Computed values

With SevenNet-0 (machine-learned potential), we obtain for Si_As in InAl2As2Sb in I-4m2 (substitution level 1/10) a substitution energy E_sub of 1.1 eV.
With HSE06, we obtain for C_Se (next to 1 Ti and 2 Zr) in ZrTiSe4 in P2/m (substitution level 1/16) (remark: doubtful: it includes the strain energy of another functional's geometry) a substitution energy E_sub of 4.7 eV.
With HSE06, we obtain for Nb_Pt in Ba4PtO6 in R-3c (substitution level 1/4) (remark: doubtful: it includes the strain energy of another functional's geometry) a substitution energy E_sub of -5.5 eV.
Calculations on Cr_In in wurtzite indium monoarsenide (substitution level 1/18) with vdW-DF2 (remark: doubtful: it includes the strain energy of another functional's geometry) yield a substitution energy E_sub of 0.8 eV.